First-principles data

| Crystal | Space group | Method | Result |
|---|---|---|---|
| ScCo3B2 | P6/mmm | r2SCAN meta-GGA | calculated density 6.67 g/cm³; formation energy with respect to competing phases 7 meV atom⁻¹; cohesive energy Ec 5.56 eV/atom; DOS at EF 0.33 per eV per atom |
| Nb6HgAl | #129 | r2SCAN meta-GGA | calculated density 8.87 g/cm³; formation energy with respect to competing phases 48 meV atom⁻¹; cohesive energy Ec 5.41 eV/atom; DOS at EF 0.72 per eV per atom |
| MnTiV4O14 | #148 | r2SCAN+U | calculated density 3.03 g/cm³ |
| Na2IrN | #63 | r2SCAN meta-GGA | calculated density 6.12 g/cm³; formation energy with respect to competing phases 68 meV atom⁻¹; cohesive energy Ec 3.67 eV/atom |
| CdGa2Al2SiSb6 | I-42d | r2SCAN+rVV10 | calculated density 5.05 g/cm³; formation energy with respect to competing phases 43 meV atom⁻¹; cohesive energy Ec 3.16 eV/atom |
| Co4Mn9O26 | #150 | r2SCAN+U+rVV10 | calculated density 4.55 g/cm³; formation energy with respect to competing phases 126 meV atom⁻¹ |
| KBa3Al5SiO12Te | #3 | r2SCAN meta-GGA | calculated density 3.57 g/cm³; formation energy with respect to competing phases 18 meV atom⁻¹; cohesive energy Ec 5.99 eV/atom |
| CrSi11O25 | #1 | r2SCAN meta-GGA | calculated density 2.12 g/cm³; formation energy with respect to competing phases 25 meV atom⁻¹; cohesive energy Ec 6.25 eV/atom |
| Re5Al8 | #139 | r2SCAN meta-GGA | calculated density 10.30 g/cm³; formation energy with respect to competing phases 155 meV atom⁻¹; cohesive energy Ec 5.32 eV/atom; DOS at EF 0.52 per eV per atom |
| NdMnTi2O6 | #137 | r2SCAN meta-GGA | calculated density 5.79 g/cm³; formation energy with respect to competing phases 32 meV atom⁻¹; DOS at EF 0.23 per eV per atom |
| Cs2NaYH6 | #225 | r2SCAN meta-GGA | calculated density 3.23 g/cm³; formation energy with respect to competing phases 64 meV atom⁻¹; cohesive energy Ec 2.44 eV/atom |
| Ag2MgSn2Cl8 | #2 | r2SCAN+rVV10 | calculated density 4.09 g/cm³; formation energy with respect to competing phases 38 meV atom⁻¹; cohesive energy Ec 3.21 eV/atom |
| SrZrN2 | P4/nmm | r2SCAN meta-GGA | calculated density 5.05 g/cm³; formation energy with respect to competing phases -88 meV atom⁻¹; cohesive energy Ec 5.83 eV/atom |
| Ge12Si12O47Te | #1 | r2SCAN meta-GGA | calculated density 3.55 g/cm³; formation energy with respect to competing phases 92 meV atom⁻¹; cohesive energy Ec 5.57 eV/atom |
| Sc3GaO6 | #148 | r2SCAN meta-GGA | calculated density 4.39 g/cm³; cohesive energy Ec 6.60 eV/atom |
| Hf4ZnGa11 | #99 | r2SCAN meta-GGA | calculated density 9.65 g/cm³; formation energy with respect to competing phases 13 meV atom⁻¹; cohesive energy Ec 4.04 eV/atom; DOS at EF 0.22 per eV per atom |